hydroxylated α-cristobalite SiO$_{2}$(101) (single silanols, 4.9 OH/nm²), band of the Hf-N stretch of NH2 bonded to Hf and N (mixed with the skeletal bend at NH bonded to Hf and N; one mode per cell) at the reacting site after the step O-HfCl3* + N2H4 → O-HfCl2(NHNH2)* + HCl (earlier: HfCl4 binds at O-H and loses Cl as HCl), 1.6 nm² per periodic cell by rev-vdW-DF2 (remark: not checked against measurements; the product may have lower forms; less sure, as it couples to atoms that were held) → IR band intensity per simulation cell (electric field along the surface normal) 12 km/mol